DFT results

Q: What does r²SCAN give for AgGeSbSe3 (P31)?
A: The atomic volume is 25.6 Å³ per atom.

Q: What does r²SCAN give for Li<sub>3</sub>O<sub>4</sub> (P-6m2, No. 187)?
A: The atomic volume is 8.6 Å³ per atom.

Task: estimate the r²SCAN result for NNbNi<sub>2</sub>Zr<sub>3</sub> (Fd-3m, No. 227).
Answer: atomic volume 15.5 Å³ per atom

Task: estimate the r2SCAN+rVV10 result for GeSe<sub>2</sub>Y<sub>3</sub> (Immm, No. 71).
Answer: atomic volume 24.4 Å³ per atom